DFT results

With r2SCAN+U, we obtain for Ba3Fe2WO9 (P63mc) (at 300 K) a 3rd-order/2nd-order force ratio in percent for thermal displacements with classical statistics of 16, a 100 × τ_4ph⁻¹/τ_total⁻¹ for heat-carrying modes of 7 and a wave-like tunneling share of κL in percent of 19.
Calculations on half-Heusler HfCoBi with r²SCAN (remark: signs depend on the cell's orientation) yield a d14 coefficient for second-harmonic generation of -136 pm/V.